At the r²SCAN level, an O atom (bonded to 1 Ga and 3 Zn; 3.62 Å from the defect) at an O vacancy holding one H (charge +1; as H on metal; the missing O was bonded to 1 In, 1 Ga and 1 Zn; nearest metals Ga at 1.8 Å, In at 2.1 Å, Zn at 2.5 Å, Ga at 2.8 Å and Zn at 3.4 Å) in In-Ga-Zn oxide (amorphous, 1:2:1 metal atomic ratio) (remark: such values missed their lab check; a learned potential made the glass) shows an oxygen-17 quadrupolar coupling C_Q of -3.65 MHz and a ηQ of 0.66.
According to PBE0-D3(BJ), the gas-phase reaction Zn(OtBu)2 + NH3 → Zn(NH2)(OtBu) + tBuOH (remark: not checked against measurements) has an enthalpy change of the reaction at 298 K of 17.6 kJ/mol and a ΔS(298 K, 1 bar) for the reaction of 32 J/(mol K).
At the r²SCAN level, an O atom (neighbours Ga at 1.86 Å (which has 4 O), Ga at 1.91 Å (4 O), In at 2.16 Å (5 O)) in non-crystalline In-Ga oxide of metal composition In:Ga = 1:2 (pristine, quenched model 1) (remark: not checked against measurements; a learned potential made the glass) shows an initial-state O 1s core-level shift (CLS) from the mean O binding energy in the defect-free film of 0.42 eV.
At the binary-encounter-Bethe (BEB) theory on Hartree-Fock orbitals with an ωB97M-V threshold level, gaseous CoClBr (name: bromochlorocobalt) (remark: not checked against measurements; Hartree-Fock's electronic state may differ from DFT's) shows a kiz (Maxwellian, Te = 2 eV) of 2.2e-16 m³/s, a kiz (Maxwellian, Te = 3 eV) of 2e-15 m³/s, a kiz (Maxwellian, Te = 5 eV) of 1.4e-14 m³/s and a kiz (Maxwellian, Te = 10 eV) of 7.2e-14 m³/s.